Calculated properties

r2SCAN predicts that N on O's site in amorphous In-Ga-Zn oxide (In:Ga:Zn = 3:2:1) (charge 0, with N bonded to Ga at 1.86 Å, Zn at 1.87 Å, In at 2.16 Å) (remark: a learned potential made the glass) has a Bader charge of that N of -1.15 e.
LDA gives Hf$_{0.5}$Zr$_{0.5}$O$_2$ (Pca2₁) doped with Ge at 6.25% of the cation sublattice (on a (111) polar-phase template at -2% epitaxial strain, in its own energetically favored orientation, one Hf$_{15}$Zr$_{15}$Ge$_2$O$_{64}$ quasirandom configuration) (remark: not checked against measurements) a min(a$_{pc}$, b$_{pc}$, c$_{pc}$) of 4.937 Å, a b$_{pc}$ (a$_{pc}$ ≤ b$_{pc}$ ≤ c$_{pc}$) of 4.968 Å and a longest pseudocubic lattice parameter of 5.174 Å.
r2SCAN gives tungsten disilicide (I4/mmm) (C11b lattice, tensile axis [100], 8 GPa isotropic pressure maintained, all other σ$_{ij}$ relaxed, σ and ε taken from the pressurized state) (remark: past the first instability in r2SCAN) an enthalpy change ΔH at a tensile strain of 15% of 304.7 meV/atom, an enthalpy change ΔH at a tensile strain of 16.2% of 346.7 meV/atom and an enthalpy change ΔH at a tensile strain of 17.5% of 386.7 meV/atom.
r2SCAN predicts that a gallium dangling bond back-bonded to three nitrogen atoms near the interface of SiO$_2$ on polar GaN faces (0.7 Å into the GaN from interface 1, the Ga face, (0001), of GaN against SiO2, total charge 0, reaction: Ga• + H2O → Ga-OH + H) (remark: one path at one site in one model; the released atom ends up bonded, not free; not checked against measurements) has an E$_{IS}$ − E(DB⁰) − E(H$_2$O, gas) of -1.48 eV.
ωB97M-V/SMD//B3LYP-D4 with 12 explicit outer waters predicts that the aqueous half-reaction [CuO(H2O)4]⁺ + e⁻ ⇌ [Cu(OH)2(H2O)3] (remark: the method's mean absolute error on like measurements is 0.19 V) has a standard electrode potential relative to the standard hydrogen electrode (SHE) of 1.99 V.
r2SCAN+rVV10 gives a wurtzite Ga$_{0.67}$Sc$_{0.33}$N(0001) film sandwiched between Ta-terminated TaN(111) electrodes under short-circuit conditions (8 cation planes thick, ordered alloy with zigzag chains of the rarer cation, rock-salt TaN strained to fit the film, single domain, at the interface that the polarization points away from) (remark: not checked against measurements; the electrode is strained by up to 6.5%; an interface reacted) an interfacial Sc–Ta contact density (Sc in the film, Ta in the electrode) of 10.6 per nm², a minimum d(Sc–Ta) across the interface (film Sc, electrode Ta) of 2.98 Å and a mean interfacial bond length between film Sc and electrode Ta of 3.10 Å.
DD-RSH-CAM predicts that Al-site Mo (MoAl) in Al$_7$BN$_8$ (Cm) (chemically ordered alloy, 4b site, 4 N neighbors, mean bond length 1.90 Å) (remark: a charge may not be stable; a further charge may be stable; the carriers may be the host's own) has a lowest stable defect charge state of -3 e.
DD-r2SCAN gives a Ta interstitial defect (Ta$_{i}$) in diamond cubic silicon (Fd$\bar{3}$m) (total spin moment of 1 μB in the 0 charge state and 0 μB in the -1 charge state) (remark: such values missed their lab check) a reorganization energy in charge state 0, from the optimized geometry of charge state -1 of 0.08 eV, a Huang–Rhys factor in charge state 0, starting from the geometry of charge state -1 of 3.1, an effective vibrational energy ħΩ of the charge 0 state along the 0/-1 configuration coordinate of 25 meV, a reorganization energy in charge state -1, from the optimized geometry of charge state 0 of 0.07 eV, a Huang–Rhys factor in charge state -1, starting from the geometry of charge state 0 of 2.7 and an effective vibrational energy ħΩ of the charge -1 state along the 0/-1 configuration coordinate of 26 meV.